Within PBEsol, a CuInP<sub>2</sub>S<sub>6</sub> single layer adopting the CuInP<sub>2</sub>S<sub>6</sub>-type lattice (in a form with no polar shift, on its own relaxed lattice) (remark: not checked against measurements) is found to have an energy relative to the polar form of 217.92 meV per 10-atom cell.
a CuInP2S6-type monolayer of CuInP2Se6 (lowest form kept from a search in a 1×2 cell, on the polar form's lattice, space group P21) was studied in r²SCAN+rVV10 (remark: not checked against measurements; only roughly relaxed, and may have returned to the polar or another known form), where its energy relative to the polar form equals 20 meV per 10-atom cell, its magnitude of the electrostatic potential step across it equals 0.000 V and its thickness between its outer atomic planes equals 4.02 Å.